* (001)-oriented NaRuPb$_{2}$O$_{6}$ surface (P2$_{1}$/c, No. 14), 4.0 Å film: DFT-PBEsol electron affinity (EA) 4.6 eV
* (11-20)-oriented HgZn$_{4}$STe$_{4}$ surface (R3m, No. 160), 4.3 Å film: r2SCAN+rVV10 electron affinity (EA) 3.2 eV
* MgIn2Se4 (I-42m), (101) surface, 10.3 Å film: HSE12 electron affinity (EA) 4.4 eV
* (010)-oriented wolframite-type gallium niobate surface, 16.7 Å film: HISS+SOC electron affinity (EA) 3.9 eV
* Ga5NP4 (Imm2), (100) surface, 7.4 Å film: DFT-PBEsol electron affinity (EA) 4.1 eV
* SnAg2BeS4 (1 0 0) (I-4), 14.1 Å thick film: HISS electron affinity (EA) 3.5 eV
* SnPtO$_{4}$, Ge atom occupying a Sn lattice site in a sheet, 25% Ge: DFT-HSE06 electron affinity (EA) 4.8 eV
* MgCd2S3 (Cmc21), (010) surface, 10.6 Å film: HSE12s electron affinity (EA) 3.8 eV